Simulation summary

DD-PBE0 on HSE06 geometries gives a Ti_Hf center in m-hafnium oxide (charge +1, spin 1/2, about C1 symmetry, nucleus: Hf with 7 O at 2.03 to 2.23 Å, 2.23 Å from the atom with the most spin) (remark: hardly checked against measurements for such a metal; the isotropic part lacks core polarization) an isotropic ¹⁷⁷Hf hyperfine coupling a of -13.7 MHz and an axial ¹⁷⁷Hf hyperfine coupling b (A∥ = a + 2b) of -0.63 MHz.